{"compound": "CuMg2O3", "space_group": "C2/m", "method": "DFT-r2SCAN", "magnetic moment [μB per atom]": 0.00}